According to DFT (PBE), Ge1 Hf1 N8 Si4 (space group P1) (remark: doubtful: it includes the strain energy of another functional's geometry) has a formation enthalpy of -0.94 eV/atom. At the r2SCAN+SOC level, a (001) slab of Ge1 Rh1 (space group Pnma) (film thickness 9.7 Å) shows a work function Φ of 4.67 eV.